Simulation summary

We ran r²SCAN ΔSCF on r²SCAN+rVV10 geometries on a C atom (in CH3; bonded to 3 H, and to Ga of the surface) of reacted GaMe3 (split into C2H6Ga (on O) and CH3 (on Ga)) on amorphous InGaZnO4 surface at a coverage of 6.9 OH per nm² (θ = 0.86 nm⁻²) (remark: not checked against measurements; one small patch, and a learned potential made the glass; the surface is metastable, as it has a lower form; other products may be lower) and found that its core-level C 1s binding-energy shift (relative to C bonded to 3 H and Ga in gaseous GaMe3) is -1.20 eV, its initial-state part of the C 1s shift (relative to C bonded to 3 H and Ga in gaseous GaMe3) is -0.10 eV and its final-state (screening) part of the C 1s shift (relative to C bonded to 3 H and Ga in gaseous GaMe3) is -1.10 eV.
When a F atom occupying an O lattice site paired with a C atom occupying a Si lattice site in α-quartz SiO2 (space group P3221) (charge +1, atom: C with 3 O at 1.28 to 1.29 Å, part of the defect) is calculated with HSE06 ΔSCF on r²SCAN geometries (remark: such values missed their lab check), the core-level C 1s binding-energy shift (relative to C on Si's site at charge 0) is 1.38 eV.
We ran r²SCAN ΔSCF on r²SCAN+rVV10 geometries on a C atom (bonded to 3 H and C) of intact adsorbed acetic acid on amorphous Al2O3 with 7.2 F per nm² (coverage 0.90 per nm²) (remark: not checked against measurements; one small patch, and a learned potential made the glass; the surface is metastable, as it has a lower form) and found that its core-level C 1s binding-energy shift (relative to C bonded to 3 H and C in gaseous AcOH) is 1.11 eV, its initial-state part of the C 1s shift (relative to C bonded to 3 H and C in gaseous AcOH) is 1.77 eV and its final-state (screening) part of the C 1s shift (relative to C bonded to 3 H and C in gaseous AcOH) is -0.66 eV.
We ran r²SCAN ΔSCF on r²SCAN+rVV10 geometries on a C atom (in C5H7O2; bonded to H and 2 C) of reacted acetylacetone (enol) (split into C5H7O2 (on Hf) and H (on O)) on hydroxylated monoclinic HfO2(-111), with 2.3 terminal OH and 2.3 bridging OH per nm² (coverage 0.76 per nm²) (remark: not checked against measurements; other products may be lower) and found that its core-level C 1s binding-energy shift (relative to C bonded to H and 2 C in gaseous Hacac) is -0.62 eV, its initial-state part of the C 1s shift (relative to C bonded to H and 2 C in gaseous Hacac) is 0.62 eV and its final-state (screening) part of the C 1s shift (relative to C bonded to H and 2 C in gaseous Hacac) is -1.24 eV.
When a C atom (in CO; bonded to O, and to Ru of the surface) of reacted COS (split into CO (on Ru) and S (on Ru)) on Ru(0001) with a quarter monolayer of atomic oxygen adsorbed at hcp hollows in a (2×2) arrangement (θ = 0.99 nm⁻²) is calculated with RPBE ΔSCF on r²SCAN+rVV10 geometries (remark: not checked against measurements; other products may be lower), the core-level C 1s binding-energy shift (relative to C bonded to O and S in gaseous COS, after adding the adsorbate-free surface's work function) is -4.57 eV.
When a C atom (bonded to 1 H at 1.08 Å and 3 Si at 1.85 to 1.89 Å; bonded to the added H; 2.2 Å into the 4H-SiC from the interface) at a Si vacancy with added 4 H (charge 0; 1.9 Å into the 4H-SiC from the interface) in a stack of nitrided SiO2 film on a 4H-SiC(11-20) substrate is calculated with HSE06 ΔSCF (remark: atoms' shifts narrowly missed their lab check; one small model of the interface), the core-level C 1s binding-energy shift (relative to the mean line inside the 4H-SiC without the defect) is 0.11 eV.
We ran HSE06 ΔSCF on r²SCAN geometries on a H interstitial defect paired with a C atom occupying an O lattice site in monoclinic Ga2O3 (charge -1, on the O site with 3 Ga at 1.84 to 1.94 Å, atom: C with 1 H at 1.08 Å and 3 Ga at 1.88 to 1.95 Å, part of the defect) (remark: such values missed their lab check) and found that its core-level C 1s binding-energy shift (relative to interstitial C at charge +4) is -11.44 eV.
We ran r²SCAN ΔSCF on r²SCAN+rVV10 geometries on a C atom (bonded to H and 2 C; C-C 1.39 Å) of intact adsorbed pyridine on bare, unpassivated (10-10) AlN (θ = 1.08 nm⁻²) (remark: not checked against measurements; less sure, as electrons probably drifted into a level that the hole pulls down) and found that its core-level C 1s binding-energy shift (relative to C bonded to H and 2 C in gaseous pyridine, 1.39 and 1.39 Å from its heavy neighbours) is 0.15 eV and its final-state (screening) part of the C 1s shift (relative to C bonded to H and 2 C in gaseous pyridine, 1.39 and 1.39 Å from its heavy neighbours) is -1.49 eV.
We ran RPBE ΔSCF on r²SCAN+rVV10 geometries on a C atom (bonded to 2 H, and to 3 Cu of the surface) of intact adsorbed CH2 on adsorbate-free Cu (111) facet (θ = 1.14 nm⁻²) (remark: not checked against measurements) and found that its core-level C 1s binding-energy shift (relative to C bonded to 4 H in gaseous CH4, after adding the adsorbate-free surface's work function) is -3.51 eV.
We ran PBEsol ΔSCF on r²SCAN+rVV10 geometries on a C atom (bonded to 2 H and 2 C) of intact adsorbed EtCOOH on bare NiAl(110) (coverage 1.08 per nm²) (remark: not checked against measurements; the hole is probably overscreened in this small cell; a charge-transfer final state, so the main line may lie higher) and found that its core-level C 1s binding-energy shift (relative to C bonded to 2 H and 2 C in gaseous EtCOOH, after adding the adsorbate-free surface's work function) is -0.31 eV.
We ran r²SCAN ΔSCF on r²SCAN+rVV10 geometries on a C atom (in C2H6In; bonded to 3 H and In; one of 2 alike) of the adsorbed product of the step Si-H* + InMe3 → Si-InMe2* + CH4 on Si(100)-(2×1), with one H on each dimer atom (coverage 0.85 per nm²) (remark: not checked against measurements; the product may have lower forms) and found that its core-level C 1s binding-energy shift (relative to C bonded to 3 H and In in gaseous InMe3) is -0.94 eV, its initial-state part of the C 1s shift (relative to C bonded to 3 H and In in gaseous InMe3) is 0.50 eV and its final-state (screening) part of the C 1s shift (relative to C bonded to 3 H and In in gaseous InMe3) is -1.44 eV.
When a C atom (bonded to 3 H and C) of intact adsorbed EtSH on adsorbate-free Mo (110) facet (θ = 0.89 nm⁻²) is calculated with r²SCAN ΔSCF on r²SCAN+rVV10 geometries (remark: not checked against measurements; at best metastable, as a reacted form is lower; the hole is probably overscreened in this small cell; a charge-transfer final state, so the main line may lie higher), the core-level C 1s binding-energy shift (relative to C bonded to 3 H and C in gaseous EtSH, after adding the adsorbate-free surface's work function) is -0.90 eV and the final-state (screening) part of the C 1s shift (relative to C bonded to 3 H and C in gaseous EtSH, after adding the adsorbate-free surface's work function) is -1.99 eV.